First-principles data

GaCu2S3 [#9] was studied in r2SCAN, where its bulk modulus equals 86 GPa.
CdMnGa4S8 [P-4] was studied in r²SCAN+rVV10, where its bulk modulus equals 47 GPa.